First-principles data

When rock-salt NaBr (space group Fm-3m, no. 225) (+2% uniaxial deformation along [110], cell otherwise fixed) is calculated with DFT (r2SCAN), the mean NN distance is 2.966 Å, the shortest Na–neighbor distance in the first coordination shell is 2.966 Å and the longest Na bond length in the first coordination shell is 2.996 Å.
We ran DFT (r2SCAN) on MgZn3S3Se (space group Cm) and found that its calculated VBM–CBM gap is 2.60 eV.
When W2B (space group I4/mcm) (+4.5% uniaxial strain along [100], other dimensions held) is calculated with PET-OMAD-S (machine-learned potential) (remark: without LO-TO splitting), the highest optical phonon frequency at Γ is 525 cm-1.
We ran DFT-PBEsol on triclinic Sr2Ga2Si2PN5 (space group P1, no. 1) and found that its V/N is 14.1 Å^3/atom.
We ran PET-OMat-S (machine-learned potential) on tetragonal ZrAsP (space group P4/nmm, no. 129) and found that its bulk modulus B_0 is 110 GPa.
We ran DFT-PBEsol on Ru2CuAl6 (space group P-3m1) and found that its intrinsic resistivity at 300 K is 24.0 μΩ·cm.
We ran DFT-PBEsol on Ca2AuP (space group R3m) (remark: doubtful: the gap is so narrow that the bands may be inverted) and found that its harmonic average of the effective mass of holes over crystal directions is 0.572 m_0.
We ran vdW-DF3-opt1 on tetragonal WCu2Ag (space group P4/mmm, no. 123) and found that its E_form is 0.23 eV/atom.
When In6BiSbTe4 (space group C2/m) is calculated with DFT-PBEsol, the V/N is 28.9 Å^3/atom.
We ran vdW-DF-C09 on orthorhombic NbRuIrCo (space group Pmmm, no. 47) (remark: without LO-TO splitting) and found that its highest optical phonon frequency at Γ is 220 cm-1.
When NiInBi (space group P63mc) is calculated with AM05, the V/N is 21.8 Å^3/atom.
We ran DFT (LDA) on tetragonal ordered Sn0.25Ge0.75 (space group P-4m2, no. 115) (+0.5% biaxial strain parallel to (001)) and found that its V/N is 25.7 Å^3/atom.
We ran DFT-PBEsol on monoclinic GaAlInB2N5 (space group Cm, no. 8) (-1.6% biaxial strain parallel to (001)) and found that its total energy per atom referenced to zero strain is 6.361 meV per atom and its avg. in-plane stress (+ = tension) is -6.933 GPa.
We ran DFT-PBEsol on trigonal Mg3Hg3Se4Te2 (space group P3m1, no. 156) and found that its bulk modulus B_0 is 44 GPa.
When monoclinic Tl2In3Br3I2 (space group C2/m, no. 12) is calculated with PET-OMAD-S (machine-learned potential), the shear sound speed (polycrystalline) is 0.962 km s⁻¹ and the Θ_D (elastic) is 96.91 K.
We ran DFT-PBEsol on trigonal ordered Ga1.5Al0.5AsBi (space group P3m1, no. 156) and found that its V/N is 27.0 Å^3/atom.
When orthorhombic PbSnSeTe (space group Amm2, no. 38) (+2% biaxial strain parallel to (010)) is calculated with hybrid DFT (HSE06), the calculated VBM–CBM gap is 0.20 eV.
When tetragonal Cs2N3I (space group P4/mbm, no. 127) is calculated with DFT-PBEsol, the calculated E_g^dir is 4.125 eV.
When orthorhombic ordered W0.5Mo0.5 (space group Cmme, no. 67) is calculated with hybrid DFT (HSE06), the calculated VBM–CBM gap is 0.00 eV.
When RbLiGa2S4 (space group I-4) (+3% biaxial strain in the (100) plane, other dimensions held) is calculated with PET-OMAD-S (machine-learned potential), the total energy per atom referenced to zero strain is 8.807 meV per atom and the avg. in-plane stress (+ = tension) is 1.886 GPa.
We ran DFT (r2SCAN) on trigonal Ta2WTi2C5 (space group P3m1, no. 156) and found that its density of states within about 0.2 eV of the Fermi energy is 0.492 states/eV per atom.
We ran DFT (r2SCAN) on hexagonal NbPdSi (space group P6_3/mmc, no. 194) and found that its E_form is -0.49 eV/atom.
We ran HSE12 on rhombohedral Ba3PtAu2As3 (space group R32, no. 155) and found that its density of states within about 0.4 eV of the Fermi energy is 0.162 states/eV per atom, its arithmetic mean of the Voigt and Reuss shear moduli is 32.39 GPa, its Hill Young's modulus E_H is 82.71 GPa, its highest phonon frequency at q = 0 for the cell used in the calculation is 204.8 cm-1, its mixing energy relative to BaAuAs and BaPtAs in the P-6m2 structure is -7.314 meV per atom and its Poisson's ratio (Voigt–Reuss–Hill average) is 0.277.
When trigonal LaTiBiO6 (space group P312, no. 149) is calculated with DFT-PBEsol, the effective mass of electrons is 0.58 m_0.